Simulation summary

gas-phase ion-pair formation e⁻ + PdMe → Pd⁺ + CH3⁻ + e⁻ | ωB97M-V//ωB97X-D3(BJ) (remark: not checked against measurements) | thermochemical threshold at 0 K: 9.89 eV